Task: estimate the a mean-field microkinetic model on r2SCAN+rVV10//rev-vdW-DF2 (worse than guessing on published processes) result for thermal ALD of ruthenium on Ru(0001) with RuO$_{4}$ as the precursor, followed by CH$_{3}$CH$_{2}$I and then H$_{2}$ (doses: 10 Pa for 2 s then 100 Pa for 10 s then 100 Pa for 10 s, with 5 s purges) (remark: this model missed its lab check; self-limited growth).
Answer: net Ru gain per ALD cycle at a substrate temperature of 100 °C 0.64 atoms/nm², net Ru gain per ALD cycle at a substrate temperature of 200 °C 1.4 atoms/nm², net Ru gain per ALD cycle at a substrate temperature of 300 °C 2.6 atoms/nm² and net Ru gain per ALD cycle at a substrate temperature of 400 °C 3.2 atoms/nm²